Task: estimate the HISS result for the (100) surface of Rh3GeBi2 [Cmc21] (11.6 Å film) (remark: doubtful: it includes the strain energy of another functional's geometry).
Answer: E_surf 0.88 J m-2

Task: estimate the HSE06 result for Ga3TiO6 [R3] (remark: doubtful: the run may have ended in a false, metastable or unconverged electronic or spin state).
Answer: calculated band-gap energy 0.00 eV

Task: estimate the r2SCAN+SOC result for the point defect P_Sb in Ga4N2AsSb [P-4m2] (1 in 4) (remark: doubtful).
Answer: substitutional energy -1.31 eV

Task: estimate the PBEsol result for the point defect Zr_Ti in GaZn2Ir4Ti [P4/mmm] (1 in 4).
Answer: mean density of states in a window of roughly ±0.4 eV centred on EF 0.208 states/eV per atom

Q: What does r2SCAN+rVV10 give for Al2GaInN4 [I-42m]?
A: The calculated width of the largest electronic gap close to EF is 2.368 eV and the calculated occupied-unoccupied gap is 2.368 eV.

Q: What does r²SCAN give for the point defect La_Y in W2CuYO8 [P2/c] (1 in 4)?
A: The lattice parameter a is 4.982 Å, the cell length b is 5.966 Å, the unit-cell edge length c is 10.97 Å, the average of the 6 shortest interatomic distances from the doping site is 2.411 Å and the relative change in mean atomic volume is 1.964 %.

Q: What does PBEsol give for the point defect Sc_In in InTe [Fm-3m] (1 in 16)?
A: The substitutional energy is -1.78 eV.

Q: What does LDA give for MoCs2OBr5(100) [I4mm] (15.0 Å film)?
A: The EA is 5.07 eV.

Task: estimate the LDA result for the point defect Mn_Nb in Nb2C [P-3m1] (1 in 18) (remark: doubtful: it includes the strain energy of another functional's geometry).
Answer: substitutional energy 1.62 eV

Task: estimate the r²SCAN result for the neutral point defect W_Ta in W2Nb3TaC3 [P3m1] (36-atom cell).
Answer: mean radial shift ⟨Δr⟩ of the defect's first neighbours (negative if inward) -0.015 Å and largest displacement of a host atom 0.027 Å

Q: What does PET-OMat-S (machine-learned potential) give for RbCsTe3(110) [Cmc2_1] (13.7 Å film)?
A: The E_surf is 0.10 J m-2.

Q: What does vdW-DF-C09 give for the neutral point defect V_Al (next to 8 Ru) in Al8CoRu7 [Cmmm] (32-atom cell)?
A: The mean density of states in a window of roughly ±0.4 eV centred on EF is 0.866 states/eV per atom.

Task: estimate the PBEsol result for the neutral point defect V_Al in AlNa3As2 [Ibam] (48-atom cell) (remark: doubtful: the moment doesn't fit the electron count, so bands are partly filled on this k-mesh).
Answer: total spin magnetic moment of the cell 1.788 Bohr magnetons and highest spin moment of any atom 0.201 Bohr magnetons

Q: What does PBEsol give for the point defect S_N (next to 6 Ti) in Ti2HfN3 [P4/nmm] (1 in 24)?
A: The mean density of states in a window of roughly ±0.4 eV centred on EF is 0.385 states/eV per atom.

Q: What does LDA give for RuTiO4(001) [P2_1/c] (9.7 Å film)?
A: The work function Φ is 6.02 eV.

Q: What does MACE-MPA-0 (machine-learned potential) give for the (010) surface of MnFe5Co2 [Cmm2] (3.9 Å film)?
A: The E_surf is 2.25 J m-2.